Computed values

r2SCAN+rVV10 gives CaLa2Te4 [P2/m] an energy above hull of 90 meV/atom, a cohesive energy of 4.76 eV/atom, a density of 5.21 g/cm³ and a formation energy with spin-orbit coupling of -1.800 eV/atom.

r2SCAN+U+rVV10 gives Ni2TeO3Cl2 [P2_1/m] an energy above hull of 18 meV/atom, a density of 4.69 g/cm³ and a formation energy with spin-orbit coupling of -1.125 eV/atom.